We ran hybrid DFT (HSE06) on the (100) face of ferrous sulfate [Pmn21, #31] (film 11.9 angstroms in thickness) (remark: not the ground state) and found that its net moment is 0.7 μB/atom.
We ran TM on Mn2FeB2 [P4/mbm, #127] and found that its net moment is 1.0 μB/atom.
We ran DFT-PBEsol on La2FeCoGe4 [Pm] and found that its net moment is 0.1 μB/atom.
We ran DFT-PBEsol on the (11-20) face of FeCoNi2 [P-3m1, #164] (film 3.7 angstroms in thickness) and found that its net moment is 1.5 μB/atom.